Calculated properties

When the strontium gold antimonide SrAuSb in P-6m2 is calculated with PBEsol, the elastic tensor component C33 is 58.78 GPa, the elastic tensor component C44 is 23.69 GPa, the ν (Hill average) is 0.271, the longitudinal acoustic velocity (polycrystalline average) is 3.360 km/s, the transverse wave speed c_T in a polycrystalline solid is 1.883 km/s and the Debye temperature Θ_D from the average sound velocity is 207.1 K.
We ran LDA on the V-Fe-Co-Al compound V4Fe3Co3Al2 in I4/mmm and found that its magnetization M is 0.3 Bohr magnetons per atom.